DFT results

When a N interstitial defect in beta-SiC (3C polytype, charge 0, spin 1/2, about C2v symmetry, nucleus: Si with 4 C at 1.88 to 1.89 Å, 3.1 Å from the atom with the most spin, mean of 2 alike) is calculated with PBEsol on HSE06 geometries, the net spin on the atom (in its Voronoi cell) is 0.001 electrons.
We ran PBEsol on HSE06 geometries on substitutional Au neighboring a F interstitial defect in diamond cubic Si (charge +1, spin 1/2, about Cs symmetry, nucleus: Si with 3 Si at 2.33 to 2.36 Å and 1 Au at 2.44 Å, 4.18 Å from the atom with the most spin, mean of 2 alike) and found that its net spin on the atom (in its Voronoi cell) is 0.062 electrons.
When the O vacancy in o-HfO$_2$ [Pca2$_1$] (charge +1, spin 1/2, on the O site with 3 Hf at a mean 2.10 Å, about C1 symmetry, nucleus: Hf with 6 O at 2.03 to 2.18 Å, 3.9 Å from the atom with the most spin) is calculated with PBEsol on HSE06 geometries (remark: the electron may be partly the host's own), the net spin on the atom (in its Voronoi cell) is 0.180 electrons.
We ran PBEsol on HSE06 geometries on an oxygen divacancy in low quartz (SiO$_2$) (charge +1, spin 1/2, about C1 symmetry, nucleus: Si with 4 O at 1.61 to 1.62 Å, 3.07 Å from the atom with the most spin) (remark: this charge is never the stable one) and found that its net spin on the atom (in its Voronoi cell) is 0.008 electrons.